Calculated properties

The reaction O-H* + O-AlMe2* → (O)2AlMe* + CH4 (later ligand exchange; following O-H* + AlMe3 → O-AlMe2* + CH4; the grafted Al is bonded to two O and one OH of the surface) on hydroxylated monoclinic HfO2(001), with 7.6 bridging OH per nm² (1.06 nm² cell) was studied in transition-state theory on RPBE//r²SCAN+rVV10 (remark: r2SCAN+rVV10 missed its lab check on barriers), where its common logarithm of the barrier-crossing rate coefficient in s⁻¹ at 100 °C equals 6.4, its common logarithm of the barrier-crossing rate coefficient in s⁻¹ at 200 °C equals 7.7, its common logarithm of the barrier-crossing rate coefficient in s⁻¹ at 300 °C equals 8.6 and its common logarithm of the barrier-crossing rate coefficient in s⁻¹ at 400 °C equals 9.2.